amorphous SiO2 with 4.1 OH per nm², reaction O-H* + O-Al(NMe2)2* → (O)2Al(NMe2)* + HNMe2 (later ligand exchange; following O-H* + Al(NMe2)3 → O-Al(NMe2)2* + HNMe2; the grafted Al is bonded to one O and one OH of the surface), 1.45 nm² cell; transition-state theory on HSE06-D3(BJ)//r²SCAN+rVV10 (remark: r2SCAN+rVV10 missed its lab check on barriers; may be largely strain; one patch of a glass that a learned potential made; the products lie above the transition state); log10 of the rate constant of crossing the barrier in s⁻¹ (from the start of the path, 100 °C): 10.7; log10 of the rate constant of crossing the barrier in s⁻¹ (from the start of the path, 200 °C): 11.2; log10 of the rate constant of crossing the barrier in s⁻¹ (from the start of the path, 300 °C): 11.5; log10 of the rate constant of crossing the barrier in s⁻¹ (from the start of the path, 400 °C): 11.8
Ru(10-10) with 6.5 Cl per nm² on its terrace, etch step *RuO3 + *Cl → RuO3Cl(g) (the Ru is an adatom, and takes Cl from the terrace), 0.92 nm² cell; transition-state theory on r²SCAN+rVV10 (remark: not checked against measurements; a higher saddle may lie on the way; r2SCAN+rVV10's magnetism here may be an artefact; the products lie above the transition state); log10 of the rate constant of crossing the barrier in s⁻¹ (25 °C): 5.6; log10 of the rate constant of crossing the barrier in s⁻¹ (250 °C): 8.2; log10 of the rate constant of crossing the barrier in s⁻¹ (600 °C): 9.6